Crystal	Case	Theory	Remark	ETS relative to neutral site + HCl(g) [eV]
regular Si–O bond, near-interface, SiO₂ on GaN polar faces	1.3 Å into the amorphous SiO2 from interface 1, the Ga face, (0001), of GaN against SiO2, total charge 0, reaction: among the atoms of Si-O + HCl, a step that breaks O-H and forms O-H	RPBE	one path at one site in one model; a more direct path may be much lower; not checked against measurements	0.67